{"formula": "β-ZrF4 (100) surface", "case": "top Zr atom (originally bonded to 6 F) carrying 2 Cl (the surface has 2 F fewer), 1.54 nm² cell", "xc": "r²SCAN+rVV10", "atoms-in-molecules (AIM) Bader charge of Zr [e]": 2.71, "total net charge on the ligands (Bader) [e]": -1.17, "outward displacement of the Zr atom [Å]": 0.06, "minimum Zr-surface bond length [Å]": 2.12, "number of bonds still linking the Zr atom to the surface": 5}